First-principles data

formula; symmetry; system; functional; electron work function [eV]
YSc2; C2/m; (20-1) surface, ending in 2 Sc over Y; r2SCAN meta-GGA; 3.7
tetragonal MnFeAs(1 1 0) slab; P4/nmm; outermost layer MnAs, subsurface Fe; r2SCAN meta-GGA; 4.2
CeFe2Al10; Cmcm; (110) surface, ending in 3 Al over 2 Al; r2SCAN meta-GGA; 3.9
Ti2AlC(0001) slab; R3m; outermost layer Al, subsurface Ti; r2SCAN meta-GGA; 4.2
Ca3IrIn3Sn2(11-20) slab; P-62m; outermost layer a half layer of In, subsurface 2 In; r2SCAN meta-GGA; 4.3
LaCuSi; P63/mmc; (0001) surface, ending in half a plane of La over CuSi; r2SCAN meta-GGA; 1.8
Y6P2TeSe3(1 1 -2) slab; C2/m; outermost layer Y6P2TeSe3, subsurface Y6P2TeSe3; r2SCAN meta-GGA; 2.7
V7S8(1 1 0) slab; P-1; outermost layer V, subsurface 2 S, V, VS2 and 2 V; r2SCAN meta-GGA; 3.6
Pr2Ni2Cd(1 0 0) slab; P4/mbm; outermost layer a half layer of Cd, subsurface Ni; r2SCAN meta-GGA; 3.5
Fe5Ga(1 1 0) slab; Cmmm; outermost layer a half layer of Ga, subsurface Fe; r2SCAN meta-GGA; 4.5
MgPdSi; P21/c; (100) surface, ending in Pd over MgSi; r2SCAN meta-GGA; 4.4
NbMnP(1 0 0) slab; Pnma; outermost layer Mn, subsurface P; r2SCAN meta-GGA; 3.8